Computed values

compound & symmetry & system & theory & result \\
\hline
ZnLi & - & (111)-oriented film, about 11 Å thick, with Au for the outermost Li & PBE & mean distance to the nearest neighbour 2.542 Å; height between the outermost atoms 8.863 Å; distance from a replaced site to the nearest atom of the rest of the film 2.457 Å \\
Zr$_4$HfC$_2$N$_3$ & Cm, No. 8 & neutral interstitial H, 30-atom cell & PBE & largest shift of a host atom 0.101 Å \\